Calculated properties

monoclinic ZrO2, Cl substituting for O, on the O site with 3 Zr neighbours at a mean 2.09 Å, net spin 1 μB at charge 0 and 0 μB at charge -1; DD-r2SCAN; transition level above valence band (0/-1): 5.62 eV; transition level below conduction band (0/-1): 0.39 eV
zero-bias junction of FE HfO2(001) (Pca2_1) with Ti-terminated TiN(111) on both sides, 8 cation planes thick, rock-salt TiN strained to fit the film, abrupt single-domain model, polarization counted from cubic fluorite, with 1 O removed for each outermost cation at its top interface, polarized away from the top interface; r2SCAN+rVV10 (remark: not checked against measurements; an energy is sensitive to spin; includes any change in the interface's reconstruction); energy change from the stoichiometric interface (relative to O2 at 0 K, uncorrected): 5.77 eV per O removed
amorphous ZrSiO4, one H2 molecule, at one cell's bottleneck, in a ring of 5 Zr, 2 Si and 7 O atoms, centred 1.37 Å from the nearest atom of the undisturbed glass, closest contact H to O 1.92 Å; PBE0-D3(BJ) on r2SCAN+rVV10 geometries (remark: not checked against measurements; a learned potential made the glass; bonds of the glass change); barrier to permeation (highest point of the easiest path through the glass, relative to the free gas): 0.83 eV; barrier to diffusion (highest point of the easiest path through the glass, relative to the lowest site): 0.99 eV
Co [Fm-3m, #225], pair of carbon and hydrogen interstitials, 108-site supercell, 2.54 Å apart, sharing 2 host neighbours, C beside 6 Co, H beside 6 Co; PBEsol on rescaled r2SCAN geometries (remark: not checked against measurements); binding energy (positive if they attract): 0.015 eV
Au [Fm-3m], dissolved Li; RPBE on r2SCAN geometries (remark: the same calculation in r2SCAN missed its lab check on differences between solutes); equilibrium activation energy of diffusion by vacancies, from its most stable site: 0.80 eV
non-crystalline Al2O3 carrying 7.2 OH per nm² of surface, N atom (bonded to 2 C and Hf; accepting an H bond from O; one of 4 alike) of intact adsorbed Hf(NEt2)4, coverage 0.45 per nm²; HSE06 ΔSCF on r2SCAN+rVV10 geometries (remark: its lab check passed, but had no case like this; one small patch, and a learned potential made the glass; the surface is metastable, as it has a lower form; at best metastable, as a reacted form is lower); core-level N 1s binding energy (from the vacuum level of the adsorbate-free surface, calibrated to one measured line): 401.79 eV
single Cl-for-O substitution in an amorphous oxide with cation composition In:Ga:Zn = 1:3:2, mean over sites; HSE06 (relaxed in HSE06) (remark: a learned potential made the glass; not checked against measurements); Fermi level, counted upwards from the conduction band minimum, at which the ion takes two electrons and parts into a neutral O vacancy and a distant ion (charge +1): -0.01 eV
amorphous InGaZnO4 (cooled at 270 K/ps), In atom (bonded to 5 O; to 6 O without the defect; 2.60 Å from the defect) at an O vacancy with one H 4.6 Å away (charge +1; as H on metal; the missing O was bonded to 1 In and 3 Zn; the metals nearest to the vacant site are Zn at 1.9 Å, Zn at 2.3 Å, In at 2.6 Å, Zn at 2.9 Å and Ga at 3.2 Å); r²SCAN (remark: not checked against measurements; a learned potential made the glass; includes a lasting rearrangement of the glass; without the cell's charged background, about 0.2 eV higher per unit of positive charge; with the core hole its sign may differ); initial-state In 1s binding-energy shift (relative to its element's mean in the defect-free film): -0.23 eV; initial-state In 1s binding-energy shift (relative to the same atom without the defect): 0.13 eV
zinc-blende AlAs, O substituting for As next to Si substituting for Al, charge 0, C3v symmetry, local vibrational mode: the 3rd highest of 8, 2-fold degenerate, in a phonon gap; r²SCAN (remark: less sure, as it changed much with one k-point); share of the mode's kinetic energy (on a nearby Al, the 3rd highest in share of 3 such): 0.03
bare Si0.5Ge0.5(100), with buckled dimers (p(2×2)), O atom (in C5MoO5; bonded to C; one of 5 alike) of reacted Mo(CO)6 (split into C5MoO5 (on Ge and Si) and CO (on Si)), coverage 0.82 per nm²; HSE06 ΔSCF on r2SCAN+rVV10 geometries (remark: not checked against measurements; one random arrangement of the alloy; other products may be lower; less sure, as electrons probably drifted into a level that the hole pulls down); core-level O 1s binding-energy shift (relative to O bonded to C in gaseous hexacarbonylmolybdenum): -1.87 eV
4H-SiC, Mg substituting for Si next to vanadium substituting for Si, in its lowest form at each charge; HSE (remark: not checked against measurements); relaxation volume (charge -1, Fermi level at the valence band top): 9.5 Å³; relaxation volume (charge -1, Fermi level at the conduction band bottom): 9.1 Å³; slope of the formation energy with tensile biaxial strain in the (001) plane (charge -1, Fermi level at the valence band top): -264 meV/%; slope of the formation energy with tensile strain under uniaxial stress along [100] (charge -1, Fermi level at the valence band top, minimum over orientations): -107 meV/%; slope of the formation energy with tensile strain under uniaxial stress along [100] (charge -1, Fermi level at the valence band top, maximum over orientations): -103 meV/%
amorphous Ga2O3, O atom (bonded to 2 Ga; to 3 Ga without the defect; 1.60 Å from the defect) at interstitial H (charge -1; as a hydroxyl; nearest metals Ga at 2.4 Å, Ga at 2.4 Å, Ga at 2.5 Å, Ga at 3.0 Å and Ga at 3.2 Å); r²SCAN (remark: not checked against measurements; a learned potential made the glass; metals trap two of the electrons; without the cell's charged background, about 0.2 eV higher per unit of positive charge; with the core hole its sign may differ); initial-state O 1s binding-energy shift (relative to its element's mean in the defect-free film): -0.57 eV; initial-state O 1s binding-energy shift (relative to the same atom without the defect): -0.75 eV